Simulation summary

Compound  Space group  System  Theory  Remark  Result
4H-SiC  P63mc  O on C's site next to Ti on Si's site, 4H polytype, charge 0, on the C site with 4 Si at 1.88 to 1.90 Å and the Si site with 4 C at 1.88 to 1.89 Å, atom: C with 3 Si at 1.86 to 1.88 Å and 1 Ti at 2.00 Å, 2.0 Å from the defect  PBEsol ΔSCF on r²SCAN geometries  such values missed their lab check; the ground state's spin is unsure  C 1s core-level shift relative to the same site in the perfect crystal -0.43 eV; C 1s core-level shift with respect to the site-averaged pristine bulk value -0.45 eV
amorphous Ta2O5 with a surface OH density of 4.7 nm⁻²  -  C atom (in C8H20N2OTa; bonded to 2 H, N and C; C-N 1.46 Å, C-C 1.52 Å) of the adsorbed product of the step O-Ta(NtBu)(NEt2)2* + H2O → O-Ta(NtBu)(NEt2)(OH)* + HNEt2 (earlier: Ta(NtBu)(NEt2)3 binds at O-H and loses NEt2 as HNEt2), surface coverage 0.79 nm⁻²  PBEsol ΔSCF on r²SCAN+rVV10 geometries  not checked against measurements; one small patch, and a learned potential made the glass; the surface is metastable, as it has a lower form; the product may have lower forms  core-level C 1s binding-energy shift (relative to C bonded to 2 H, N and C in gaseous Ta(NtBu)(NEt2)3, a mean over 6 such atoms) -0.76 eV
Mo(110) slab with a p(2×1) array of O adatoms in threefold-coordinated hollows (½ monolayer)  -  C atom (in C6H8Ru; bonded to H, 2 C and Ru; one of 4 alike) of reacted (benzene)(1,3-cyclohexadiene)ruthenium (split into C6H8Ru (on Mo and O) and C6H6 (with no bond to the surface)), surface coverage 0.89 nm⁻²  RPBE ΔSCF on r²SCAN+rVV10 geometries  not checked against measurements; other products may be lower  core-level C 1s binding-energy shift (relative to C bonded to H, 2 C and Ru in gaseous Ru(C6H6)(chd), a mean over 4 such atoms, after adding the adsorbate-free surface's work function) -0.21 eV
4H-SiC(11-20)/SiO2 interface structure  -  C atom (bonded to 1 H at 1.09 Å and 3 Si at 1.86 to 1.90 Å; bonded to the added H; 2.2 Å into the 4H-SiC from the interface) at a Si vacancy with added 2 H (charge 0; 2.1 Å into the 4H-SiC from the interface) in a stack  r²SCAN ΔSCF on HSE06 geometries  atoms' shifts narrowly missed their lab check; one small model of the interface  C 1s BE shift vs. the same atom without the defect -0.03 eV